Calculated properties

* Er2CuB4O10 [P2_1/c, no. 14]: r2SCAN+U Cu-site Vzz -17.5 ×10²¹ V/m², η of the EFG at Cu 0.48, magnitude of the Cu quadrupole coupling constant 93.3 MHz, maximum copper nuclear quadrupole resonance (NQR) frequency 48.4 MHz
* SrCoC [P21/c]: r²SCAN minimum Co–C interatomic distance 1.86 Å, minimum Sr–C interatomic distance 2.87 Å